Computed values

* Sr3CaZn (C2/m): r2SCAN average Bader volume per Sr atom 37.4 Å3, average Bader volume per Ca atom 74.5 Å3, average Bader volume per Zn atom 41.4 Å3